## Si(100)-(2×1):NH2,H (one pair per dimer, NH2 confined to one side of the dimer row), reaction Si-H* + MoCl5 → Si-Cl* + MoHCl4 at a full inhibitor layer of butanethiol (bound by BuSH + NH2* → C4H9S* + NH3; 3.4 per nm²), less one molecule per cell,, 1.18 nm² cell, gas at 10 Pa
transition-state theory on rev-vdW-DF2//r²SCAN+rVV10 results
remark: not checked against measurements; an electron may have moved between the precursor and the surface; with estimated vibrations
log10(r_net / s⁻¹) per site at 250 °C, competing reactions neglected: 0.4
log10(r_net / s⁻¹) per site at 400 °C, competing reactions neglected: 0.2
log10(r_net / s⁻¹) per site at 550 °C, competing reactions neglected: 0.1

## bare Ru(0001), reaction RuO4 → RuO4* (between the inhibitors) at a full inhibitor layer of butanoic acid (bound by nPrCOOH → C4H7O2* + ½ H2; 6.3 per nm²), less one molecule per cell,, 1.57 nm² cell, gas at 10 Pa
transition-state theory on r²SCAN+rVV10 results
remark: not checked against measurements; from a constrained structure, not a true saddle; the adsorbed precursor is ionized, so this holds only at about one per cell; the inhibitors move aside, over an unknown barrier; the top may be a constrained point on the way into the layer; with estimated vibrations
log10(r_net / s⁻¹) per site at 150 °C, competing reactions neglected: 4.1
log10(r_net / s⁻¹) per site at 250 °C, competing reactions neglected: 3.8
log10(r_net / s⁻¹) per site at 350 °C, competing reactions neglected: 3.4

## OH-terminated amorphous Al2O3 (7.2 OH nm⁻²), reaction Mo(CO)6 → Mo(CO)5* + CO at a full inhibitor layer of octylphosphonic acid (bound by OctPO3H2 → OctPO3H2*; 4.5 per nm²), 1.11 nm² cell
optB88-vdW//r²SCAN+rVV10 results
remark: not checked against measurements; a structure isn't fully relaxed; from a constrained structure, not a true saddle; one patch of a glass that a learned potential made; the reference layer relaxed to a lower form; the slab has a lower form
energy of the transition state with respect to the separated reactants: 6.24 eV
energy barrier with respect to the adsorbed state: 6.92 eV

## OH-terminated amorphous HfO2 (6.7 OH nm⁻²), reaction Hf(NEtMe)4 → HfC12H32N4(H)* (in which the surface's O-H bond parts, with what it took from the surface in brackets; Hf(NEtMe)4 = tetrakis(ethylmethylamido)hafnium) at a full inhibitor layer of ethanol (bound by EtOH + OH* → C2H5O* + H2O; 5.9 per nm²), less one molecule per cell,, 1.19 nm² cell
r²SCAN+rVV10 results
remark: an unconfirmed saddle; one patch of a glass that a learned potential made
partial charge of the reacting O atom at the transition state from Bader analysis: -1.34 e
partial charge of the reacting H atom at the transition state from Bader analysis: 0.57 e
partial charge of the reacting Hf atom at the transition state from Bader analysis: 2.40 e
partial charge of the reacting N atom at the transition state from Bader analysis: -1.23 e

## native cobalt oxide, modelled as wurtzite CoO(0001) with 5.7 bridging OH/nm², reaction Ru(tmm)(CO)3 → C7H5O3Ru* + H* (by C-H scission, and then H2O leaves to the gas; Ru(tmm)(CO)3 = tricarbonyl(trimethylenemethane)ruthenium) at a full inhibitor layer of ethanol (bound by EtOH + OH* → C2H5O* + H2O; 5.7 per nm²), less one molecule per cell,, 1.40 nm² cell
rev-vdW-DF2//r²SCAN+rVV10 results
remark: not checked against measurements; from a constrained structure, not a true saddle; the inhibitors move aside, over an unknown barrier; this method nearly closes the oxide's gap
energy of the transition state with respect to the separated reactants: 1.80 eV
energy barrier with respect to the adsorbed state: 2.09 eV
ΔE_TS, inhibited minus uninhibited surface, each at its best site: 1.47 eV

## clean (110) facet of Mo, reaction MoO2Cl2 → MoOCl2* + O* at a full inhibitor layer of (dimethylamino)dimethyl(octyl)silane (bound by SiMe2(nOct)(NMe2) → SiC12H28N* + ½ H2; 2.6 per nm²), 1.54 nm² cell
r²SCAN+rVV10 results
remark: not checked against measurements; other bonds change too
ΔE, separated reactants → adsorbed products: -4.06 eV

## amorphous Ta2O5 with 4.7 OH per nm², carrying the product of O-H* + Ru(acac)3 → O-Ru(acac)2* + Hacac, H2 adsorbed, 1.27 nm² cell, gas at 10 Pa
transition-state theory on optB88-vdW//r²SCAN+rVV10 results
remark: not checked against measurements; a structure isn't fully relaxed; one patch of a glass that a learned potential made; the slab has a lower form
log10 θ_eq of the intact molecule at 250 °C, neglecting reactions: -5.0

## clean (111) facet of Cu, reaction SiMe2Cl2 → SiMe2Cl* + Cl* (SiMe2Cl2 = dichlorodimethylsilane), 0.88 nm² cell, gas at 10 Pa
transition-state theory on r²SCAN+rVV10 results
remark: this method missed its lab check on sticking probabilities
log₁₀ of the Arrhenius prefactor for the surface reaction starting from the adsorbed state, in s⁻¹, at 250 °C: 12.2
log10 of the rate constant from the adsorbed state in s⁻¹ at 250 °C: 3.8

## amorphous WO3 with 4.1 OH per nm² (a model of tungsten's native oxide), carrying the product of O-H* + Mo(MeCp)(CO)2(NO) → O-Mo(CO)2(NO)* + MeCpH, reaction Mo(CO)2(NO)* + H2 → MoH(CO)2(NO)* + H* (with that H on an atom that held the fragment), 1.46 nm² cell, gas at 10 Pa
transition-state theory on rev-vdW-DF2//r²SCAN+rVV10 results
remark: not checked against measurements; a lower path may exist; includes a rearrangement of the surface; one patch of a glass that a learned potential made; the path was followed in a higher electronic state; the precursor's own reaction is doubtful; the product can fall back, so it assumes a further step that takes 1 s; with estimated vibrations
log10(r_net / s⁻¹) per site at 150 °C, competing reactions neglected: -19.8
log10(r_net / s⁻¹) per site at 250 °C, competing reactions neglected: -17.7
log10(r_net / s⁻¹) per site at 350 °C, competing reactions neglected: -16.3
log10(r_net / s⁻¹) per site at 450 °C, competing reactions neglected: -15.3

## clean TiN(100) surface, reaction Y(MeCp)3 → Y(MeCp)2* + MeCp* (Y(MeCp)3 = tris(methylcyclopentadienyl)yttrium) at a full inhibitor layer of butanethiol (bound by BuSH → C4H9S* + ½ H2; 5.6 per nm²), less one molecule per cell,, 1.78 nm² cell
optB88-vdW//r²SCAN+rVV10 results
remark: not checked against measurements; a surface atom is drawn up, over an unknown barrier; from a constrained structure, not a true saddle; its electronic state is in doubt; the reference layer relaxed to a lower form
energy of the transition state with respect to the separated reactants: 6.81 eV
energy barrier with respect to the adsorbed state: 7.71 eV
ΔE_TS, inhibited minus uninhibited surface, each at its best site: 7.51 eV

## clean (110) facet of W, reaction Mo(CO)6 → Mo(CO)5* + CO* at a full inhibitor layer of trimethoxy(phenyl)silane (bound by SiPh(OMe)3 → SiC9H13O3* + ½ H2; 1.3 per nm²), less one molecule per cell,, 1.48 nm² cell, gas at 10 Pa
transition-state theory on r²SCAN+rVV10 results
remark: not checked against measurements; an upper limit; with estimated vibrations
log10(r_net / s⁻¹) per site at 150 °C, competing reactions neglected: 4.2
log10(r_net / s⁻¹) per site at 250 °C, competing reactions neglected: 4.2
log10(r_net / s⁻¹) per site at 350 °C, competing reactions neglected: 4.1

## amorphous Si3N4, surface groups: 4.3 NH2/nm² + 4.3 NH/nm², reaction N-H* + Hf(NMe2)4 → N-Hf(NMe2)3* + HNMe2 (Hf(NMe2)4 = tetrakis(dimethylamido)hafnium) at a full inhibitor layer of benzoic acid (bound by PhCOOH + NH2* → C7H5O2* + NH3; 4.3 per nm²), 1.16 nm² cell, gas at 10 Pa
transition-state theory on r²SCAN+rVV10 results
remark: not checked against measurements; from a constrained structure, not a true saddle; its edge-sharing tetrahedra may be unusually reactive; one patch of a glass that a learned potential made; the slab has a lower form; with estimated vibrations
Arrhenius activation energy of the reaction from the adsorbed state at 250 °C: 7.92 eV
log₁₀ of the Arrhenius prefactor for the surface reaction starting from the adsorbed state, in s⁻¹, at 250 °C: 8.6
log10 of the rate constant from the adsorbed state in s⁻¹ at 250 °C: -67.7
log10 γ (γ = reaction probability per collision) at 250 °C: -80.6

## clean distorted cubic-phase TaN(100), reaction hexyne → C6H10* (in which its C bonds to the surface's N; hexyne = 3-hexyne), 1.54 nm² cell
rev-vdW-DF2//r²SCAN+rVV10 results
remark: not checked against measurements; a structure isn't fully relaxed; its electronic state is in doubt; the ideal slab's distortion is peculiar to this cell
energy change from isolated reactants to adsorbed products, surface annealed: -1.77 eV

## clean (111) facet of Ir, reaction RuCp2 → C10H9Ru* + H* (by C-H scission; RuCp2 = bis(cyclopentadienyl)ruthenium), 1.02 nm² cell
rev-vdW-DF2//r²SCAN+rVV10 results
remark: not checked against measurements
energy change from isolated reactants to adsorbed products, surface annealed: -1.89 eV

## hydroxylated h-La2O3(0001) with 10.0 OH nm⁻², reaction O-H* + MoO2Cl2 → O-MoOCl2(OH)*, 1.20 nm² cell, gas at 10 Pa
transition-state theory on optB88-vdW//r²SCAN+rVV10 results
remark: r2SCAN+rVV10 missed its lab check on sticking probabilities; a higher saddle may lie on the way; includes a surface proton's move; other bonds change too; the saddle may be that of another motion; the slab has a lower form; the surface has many forms, and lower ones may exist; with estimated vibrations
log10 of the rate constant from the adsorbed state in s⁻¹ at 250 °C: 4.7

## hydroxylated monoclinic ZrO2 (-111) surface with a bridging OH density of 4.5 nm⁻², reaction O-H* + HfCl4 → O-HfCl3* + HCl at a full inhibitor layer of (dimethylamino)trimethylsilane (bound by SiMe3(NMe2) + H* → SiC3H9* + C2H7N; 3.0 per nm²), 1.33 nm² cell, gas at 10 Pa
transition-state theory on ωB97M-V//r²SCAN+rVV10 results
remark: not checked against measurements; from a constrained structure, not a true saddle; the top may be a constrained point on the way into the layer; with estimated vibrations
log10 of the rate constant from the adsorbed state in s⁻¹ at 250 °C: -2.8